First-principles data

* Al self-diffusion in bulk Al: RPBE (remark: the same calculation in r2SCAN missed its lab check) migration barrier of the Al vacancy 0.60 eV, migration barrier of the Al self-interstitial 0.11 eV